Calculated properties

formula & space group & system & method & remark & E$_{surf}$ [J/m²] \\
\hline
hexagonal Hf$_{4}$AuGeN$_{2}$ (11$\bar{2}$0) & P$\bar{6}$m2, No. 187 & 8.0 Å thick & MACE-MPA-0 (machine-learned potential) & - & 1.53 \\
CuGe2As3 & Cc & (010) surface, 17.8 Å film & HSE06 & - & 0.68 \\
rhombohedral ordered InP$_{0.75}$As$_{0.25}$ (11$\bar{2}$0) & R3m, No. 160 & 6.3 Å thick & PBEsol & - & 0.69 \\
HfTiGe4 & Amm2 & (010) surface, 7.4 Å film & PBEsol & - & 1.74 \\
CdHg2Zn2Se5 & I-4m2 & (100) surface, 4.2 Å film & r2SCAN+D4 & - & 0.33 \\
monoclinic Ti$_{2}$Mo$_{3}$ (100) & C2/m, No. 12 & 19.0 Å thick & PET-OMAD-S (machine-learned potential) & - & 2.27 \\
tetragonal IrPtGe$_{4}$ (110) & I4$_{1}$/amd, No. 141 & 8.4 Å thick & r2SCAN-L & doubtful: it includes the strain energy of another functional's geometry & 0.85 \\
tetragonal ScZr$_{4}$Ru$_{5}$ (110) & P4/mmm, No. 123 & 4.6 Å thick & PBEsol & - & 2.18 \\